| Formula | Space group | Theory | Static permittivity |
|---|---|---|---|
| CaRbCsH4 | I4mm | GGA-PBEsol | 9.5 |